First-principles data

1. HfO4Zr (Pc, No. 7), La_Hf–Ti_Hf center, polar orthorhombic phase, Hf and Zr in alternate (001) planes, charge 0, spin 1/2, about C1 symmetry, nucleus: Ti with 7 O at 1.86 to 2.40 Å, part of the defect, 2.16 Å from the atom with the most spin: r2SCAN on HSE06 geometries (remark: transition-metal guests' couplings missed their lab check; a lower, rearranged state exists; the orbital term is left out, and may be large; in a test radical the isotropic part was over 25% off the all-electron value) axial component of the ⁴⁷Ti hyperfine tensor, (A∥ − a_iso)/2 0.18 MHz